First-principles data

Within SG4, rhombohedral TiSi₅C₆ (space group No. 146) is found to have a calculated widest gap near the Fermi level of 1.529 eV and a calculated gap between filled and empty levels of 1.529 eV. Within HSE06, a substitutional As impurity at the S site (As(S)) (site 2 of 6) in rhombohedral Cd₇S₆Se (space group No. 160) (1 of 18 replaced) is found to have a calculated widest gap near the Fermi level of 1.554 eV and a calculated gap between filled and empty levels of 0.000 eV. Within rSCAN, a neutral Na vacancy defect (Vac(Na)) in monoclinic sodium permanganate (NaMnO₄) (space group No. 14) (calculated in a cell of 24 atoms) is found to have a calculated widest gap near the Fermi level of 1.344 eV and a calculated gap between filled and empty levels of 0.345 eV. A substitutional Br impurity at the Cl site (Br(Cl)) in orthorhombic Rb₂PdF₂Cl₂ (space group No. 65) (1 of 8 replaced) was studied in PBEsol (remark: doubtful), where its calculated widest gap near the Fermi level equals 1.802 eV. A neutral O vacancy defect (Vac(O)) (4-fold site) in orthorhombic ScNiAlO₄ (space group No. 74) (calculated in a cell of 28 atoms) was studied in r2SCAN+rVV10 (remark: not the ground state), where its calculated widest gap near the Fermi level equals 0.930 eV and its calculated gap between filled and empty levels equals 0.930 eV. When MgSiN2 (Pna21) is measured, the band gap is 5.6 eV (X-ray emission and absorption). Within HSE06, orthorhombic magnesium silicon nitride (space group No. 33) is found to have a calculated widest gap near the Fermi level of 5.554 eV and a calculated gap between filled and empty levels of 5.554 eV. Within HSE06, triclinic Ba₂AlSiP (space group No. 2) is found to have a calculated widest gap near the Fermi level of 0.620 eV and a calculated gap between filled and empty levels of 0.620 eV. A neutral P vacancy (site 5 of 5) in Ga8P5As3 (space group P1) (32-atom cell) was studied in HSE06, where its calculated widest gap near the Fermi level equals 0.536 eV and its calculated gap between filled and empty levels equals 0.000 eV.